Simulation summary

Q: What does our DFT code (r2SCAN) give for 10^19.71 cm⁻³ B-doped silicon grown at a temperature of 1200 °C?
A: The log10 of the holes per cm³ is 19.71 and the supersaturation is -0.190 eV.

Q: What does VASP (PBEsol) give for the 4H polytype of SiC containing 10^16.7 Al dopant atoms/cm³ after growth at 2175 °C in a 10^−1 bar hydrogen ambient with anion share 1 (remark: hydrogen from H2 or its compound with the anion, whichever gives it the lower chemical potential)?
A: The log10 of the holes per cm³ is 16.50, the log10 of the compensating charge per cm³ is 14.89 and the supersaturation is -2.44 eV.

Task: estimate the VASP (PBEsol) result for ZnSe containing 10^18 N atoms/cm³, grown at 600 °C and anion richness 0 (0 = anion-poor, 1 = anion-rich).
Answer: log10 of the holes per cm³ 17.76, acceptor level 0.0820 eV and supersaturation 0.150 eV

Q: What does VASP (PBEsol) give for niobium-doped WS2 with a dopant concentration of 10^19.5 cm⁻³, annealed at 425 °C after growth at 1000 °C, an anion share of 0.3 and a hydrogen partial pressure of 10^−3.5 bar (remark: hydrogen from H2 or its compound with the anion, whichever gives it the lower chemical potential)?
A: The log10 of the holes per cm³ is 18.99 and the supersaturation is -0.651 eV.

Task: estimate the VASP (PBEsol with hybrid band edges) result for GaP with 20% GaAs, doped with 10^16.5 cm⁻³ Hg, grown at 725 °C with anion share 0 and 10^−1.5 bar of hydrogen, annealed at 375 °C.
Answer: log10 of the holes per cm³ 16.46, log10 of the compensating charge per cm³ 12.15 and supersaturation 0.338 eV

Task: estimate the HSE (33% exact exchange) defect energies in mass action result for SnSe, doped with 10^18.7 cm⁻³ Na, grown at 425 °C with anion share 1.
Answer: log10 of the holes per cm³ 18.88, log10 of the compensating charge per cm³ 13.64, log10 of the solubility per cm³ 19.35 and supersaturation -0.153 eV

Task: estimate the VASP (PBEsol with hybrid band edges) result for aluminum-doped 4H-SiC with a doping concentration of 10^17.6 cm⁻³, annealed at 1200 °C after growth at 2000 °C, an anion share of 0.5 and a hydrogen pressure of 10^−1 bar (remark: hydrogen from H2 or its compound with the anion, whichever gives it the lower chemical potential).
Answer: log10 of the holes per cm³ 15.58, acceptor level 0.354 eV, log10 of the compensating charge per cm³ 14.9 and supersaturation -1.66 eV

Task: estimate the VASP (PBEsol) result for GaAs, doped with 10^18.5 cm⁻³ Be, grown at 850 °C with anion share 0.5.
Answer: log10 of the holes per cm³ 18.50, acceptor level 0.0202 eV, log10 of the solubility per cm³ 20.73 and supersaturation -1.01 eV

Task: estimate the HSE (33% exact exchange) defect energies in mass action result for CuI containing 10^15.1 Zn atoms/cm³, grown at 350 °C and anion richness 0.9 (0 = anion-poor, 1 = anion-rich).
Answer: log10 of the holes per cm³ 20.53

Task: estimate the VASP (PBEsol) result for Be-doped (10^18.5 cm⁻³) GaSb alloyed with 35% AlSb and grown at 520 °C with an anion share of 0.5.
Answer: log10 of the holes per cm³ 18.53 and supersaturation -0.323 eV

Q: What does VASP (PBEsol with hybrid band edges) give for Li-doped (10^17.9 cm⁻³) CuBr alloyed with 50% CuI and grown at 250 °C with an anion share of 0.75?
A: The log10 of the holes per cm³ is 17.92, the acceptor level is 0.194 eV and the log10 of the compensating charge per cm³ is 18.14.

Q: What does VASP (PBEsol with hybrid band edges) give for CuGaSe2 (dopant: P, doping density: 10^19/cm³, growth: 850 °C at anion share 0.5 and Cu share 1)?
A: The log10 of the holes per cm³ is 18.01, the acceptor level is 0.0408 eV and the supersaturation is 0.339 eV.